Calculated properties

With DD-RSH-CAM, we obtain for a V_Te center in monoclinic Ag2 Cd1 Se3 Si1 Te1 (Cm, monoclinic) a (+2/0) CTL above the VBM of 0.51 eV, a (+2/0) CTL below the CBM of 1.00 eV, a (0/−1) CTL above the VBM of 1.17 eV, a (0/−1) CTL below the CBM of 0.34 eV, a (−1/−2) CTL above the VBM of 1.33 eV and a (−1/−2) CTL below the CBM of 0.19 eV.
With r2SCAN with HSE06 band edges, we obtain for a Li_Zn center in orthorhombic ordered Mg0.75Zn0.25O (Cmmm, orthorhombic) (remark: further charges may be stable) a (0/−1) CTL above the VBM of 1.06 eV and a (0/−1) CTL below the CBM of 4.22 eV.
With r2SCAN meta-GGA, we obtain for the (110) surface of MnCo4Ge6 (I-42m) (ending in Ge over Co and, on the other side, ending in MnCo2Ge2 over Ge) an averaged surface energy E_surf of 1.32 J/m^2 and a mean direction-averaged surface stress (tensile positive) of 1.4 N/m.
Calculations on a V_Sn^0 center in CuAl2-type iron distannide (Sn-rich limit) with r2SCAN meta-GGA yield an E_f (unrelaxed) of 1.44 eV and a change in total magnetization of 0.0 μB.
Calculations on an O_Te center in orthorhombic Rb2 Te3 (Pnma, orthorhombic) (crystallographic site 4c, frac. coords. [0.24, 0.25, 0.78]) with r2SCAN+rVV10 with HSE06 band edges (remark: further charges may be stable) yield a (+1/0) CTL above the VBM of 0.35 eV, a (+1/0) CTL below the CBM of 1.03 eV, a (0/−2) CTL above the VBM of 1.07 eV and a (0/−2) CTL below the CBM of 0.32 eV.
Calculations on a H_i center in sulvanite-type copper tantalum sulfide (P-43m, cubic) with DD-RSH-CAM yield a (+1/0) CTL above the VBM of 2.06 eV, a (+1/0) CTL below the CBM of 1.54 eV, a (0/−1) CTL above the VBM of 2.09 eV and a (0/−1) CTL below the CBM of 1.51 eV.
Calculations on a (110) slab of tetragonal Al1 Cu2 In1 Se4 (I-4, tetragonal) (CuInSe2-terminated, with Se beneath, from the bulk band edges) with HSE06 hybrid DFT yield an IP of 5.77 eV.
Calculations on the Ag_Zn-Cl_S associate in sphalerite (zinc sulfide) with r2SCAN meta-GGA yield a lowest calculated energy vs. the NN pair (charge 0, separation 4.47 Å) of 0.37 eV.
Calculations on a (111) slab of monoclinic cesium hexachlorotungstate(V) (C2/c, monoclinic) (Cl-terminated, with Cl, Cl, Cl and Cs beneath, from the bulk band edges) with HSE06 hybrid DFT yield an electron affinity of 5.19 eV.
With r2SCAN meta-GGA, we obtain for a (201) slab of tetragonal manganese aluminum boride (P4/mbm, tetragonal) (B-terminated, with Mn beneath) a magnetic moment within the atomic spheres of the uppermost Mn atoms of 2.65 μB.
With r2SCAN meta-GGA, we obtain for a (0001) slab of hexagonal manganese antimonide (terminated by a half-occupied layer of Sb, with Mn beneath) a surface energy σ of 0.94 J/m^2.
With r2SCAN meta-GGA, we obtain for the Ba_Hf-F_O associate in baddeleyite-type hafnium oxide a (−1/−3) CTL above the VBM of 4.77 eV.
With r2SCAN with HSE06 band edges, we obtain for In vacancy in BaLa2In2O7 (P42/mnm) a number of singly occupied orbitals in the +3 charge state of 0.00, a number of singly occupied orbitals in the +2 charge state of 1, a number of singly occupied orbitals in the +1 charge state of 0.00, a number of singly occupied orbitals in the 0 charge state of 1, a number of singly occupied orbitals in the -2 charge state of 1 and a number of singly occupied orbitals in the -3 charge state of 0.00.
With r2SCAN with HSE06 band edges, we obtain for a H_i center in tetragonal B1 Cu2 In1 Se4 (I-4, tetragonal) (under the most favorable growth conditions for the defect) a formation energy at the VBM for charge state +1 of 1.02 eV and a formation energy at the VBM for charge state -1 of 2.35 eV.
With r2SCAN meta-GGA, we obtain for a randomly substituted solid solution of SrInYO4 (Pnma, orthorhombic) an energy of mixing of 15.1 meV atom⁻¹, a regular-solution interaction parameter of 0.211 eV per shared site, a mass density of 6.04 g/cm³ and an excess volume over the linear Vegard interpolation between end members of 0.2 %.
With r2SCAN meta-GGA, we obtain for a (001) slab of orthorhombic zinc monoarsenide (Zn-terminated, with As beneath) a mean in-plane tensile surface stress of -0.9 N/m.
Calculations on the (100) surface of SrSc2Se4 (Pnma) (ending in Sr over Se, from the bulk band edges) with HSE06 hybrid DFT yield an electron affinity of 2.97 eV.
Calculations on a (110) slab of orthorhombic Ba2 Ca1 F6 (Immm, orthorhombic) (F-terminated, with 2 F beneath) with r2SCAN meta-GGA yield an outward shift δz of outer F atoms with respect to mid-slab of -0.18 Å.
With r2SCAN with HSE06 band edges, we obtain for a V_Mo center in orthorhombic Mg3 Mo1 N4 (Pmn2_1, orthorhombic) (remark: further charges may be stable) a PL band width W(300 K) for electron capture by the +2 state of 0.51 eV.
With r2SCAN with HSE06 band edges, we obtain for a S_O center in monoclinic silver carbonate (P2_1/m, monoclinic) (Wyckoff 2e, x = 0.97, y = 0.25, z = 0.96, equilibrated with the competing phases the compound would decompose into) a formation energy at the VBM for charge state 0 of 3.99 eV.
With r2SCAN with HSE06 band edges, we obtain for O vacancy in La3AlO6 (Cmc21) (site 8b at 0.16 0.01 0.27) a (+2/+1) CTL above the VBM of 3.43 eV, a (+2/+1) CTL below the CBM of 2.37 eV, a (+1/0) CTL above the VBM of 4.64 eV, a (+1/0) CTL below the CBM of 1.16 eV, a (0/−1) CTL above the VBM of 5.28 eV and a (0/−1) CTL below the CBM of 0.52 eV.
With HSE06 hybrid DFT, we obtain for the Cl_C-V_Si associate in 4H-silicon carbide (remark: v_Si can rearrange into a lower defect) a binding energy (isolated defects minus complex) for (Cl_C-V_Si)^+2 formed from Cl_C^+3 + V_Si^-1 of 4.61 eV, a binding energy (isolated defects minus complex) for (Cl_C-V_Si)^+1 formed from Cl_C^+2 + V_Si^-1 of 5.60 eV, a binding energy (isolated defects minus complex) for (Cl_C-V_Si)^0 formed from Cl_C^+1 + V_Si^-1 of 6.28 eV and a binding energy (isolated defects minus complex) for (Cl_C-V_Si)^-1 formed from Cl_C^+1 + V_Si^-2 of 6.79 eV.
Calculations on a V_Ni^0 center in rhombohedral Ba3 Ni1 O4 (R-3, rhombohedral) (Ni-rich limit) with r2SCAN+U yield a change in total magnetization of 2 μB.
With HSE06 hybrid DFT, we obtain for Sr vacancy migration in rock-salt strontium sulfide (charge state -2) (remark: not checked against measurements) a hopping barrier ΔE_m for the shortest site-to-site jump (4.27 Å) of 1.84 eV.